orthorhombic Ag₂SnGeTe₄ (Fmm2, No. 42) / DFT-PBEsol / elastic Debye temperature: 150.4 K